First-principles data

Compound & System & Functional & Remark & Result \\
\hline
parallel bilayer of GaSe-type AlS on GaS sliding from AbbA BccB to AbbA CaaC stacking & stacking listed bottom to top, anions in uppercase, layers strained to a common in-plane lattice constant & r2SCAN+rVV10 & not checked against measurements & sliding barrier (out of AbbA CaaC stacking) 12.21 meV per unit cell; sliding barrier per area (out of AbbA CaaC stacking) 1.108 meV/Å²; sliding barrier (out of AbbA BccB stacking) 12.17 meV per unit cell \\
a bilayer of α-In2Se3-type Al2Te3 (fourfold side down) on α-In2Se3-type Al2Te3 (fourfold side up) sliding from AcBbA BaAcB to AcBbA CbBaC stacking & sites lettered from the bottom, anions in capitals & DFT-LDA & not checked against measurements; a change to the β form may be easier than sliding & sliding barrier (out of AcBbA CbBaC stacking) 21.93 meV per unit cell; sliding barrier per area (out of AcBbA CbBaC stacking) 1.555 meV/Å²; sliding barrier (out of AcBbA BaAcB stacking) 17.49 meV per unit cell \\
MoSSe/MoSSe bilayer whose lower layer has its S side up and upper layer its S side down (Se-Mo-S then S-Mo-Se from the bottom), sliding from AbA BcB to AbA CaC & out-of-plane pressure of 4 GPa, stacking labeled bottom to top, anions in uppercase & rev-vdW-DF2 & not checked against measurements; sensitive to the choice of valence shells & interlayer slip barrier 41.46 meV per unit cell; barrier height per unit area along the sliding path 4.595 meV Å⁻²; max. interlayer shear stress 1236 MPa \\
bilayer MoS$_2$ (0° twist, sliding from AbA BcB to AbA CaC) & out-of-plane pressure of 0.5 GPa, stacking labeled bottom to top, anions in uppercase & rev-vdW-DF2 & not checked against measurements; this method probably binds layers somewhat too strongly & interlayer slip barrier 19.35 meV per unit cell; barrier height per unit area along the sliding path 2.233 meV Å⁻² \\
180°-twisted heterobilayer of CdCl$_2$ atop SnSe$_2$ sliding from the stacking sequence AbC AcB to AbC BaC & stacking listed bottom to top, anions in uppercase, layers strained to a common in-plane lattice constant & r2SCAN+rVV10 & not checked against measurements & interlayer sliding barrier, starting from the AbC AcB stacking 14.19 meV per unit cell; ΔE$_b$/A for sliding out of AbC AcB stacking 1.126 meV Å⁻²; interlayer sliding barrier, starting from the AbC BaC stacking 12.68 meV per unit cell; theoretical interlayer shear strength, sliding out of AbC AcB stacking 250 MPa \\
bilayer of α-In2Se3-type Al2Se3 (fourfold side up) on α-In2Se3-type Al2Se3 (fourfold side down) sliding from AbBcA BcAaB to AbBcA CaBbC stacking & stacking sequence read from the bottom up, capital letters denote anions & r2SCAN+rVV10 & not checked against measurements; a change to the β form may be easier than sliding & sliding barrier (out of AbBcA BcAaB stacking) 16.76 meV per unit cell; sliding barrier per area (out of AbBcA BcAaB stacking) 1.378 meV/Å²; sliding barrier (out of AbBcA CaBbC stacking) 10.70 meV per unit cell \\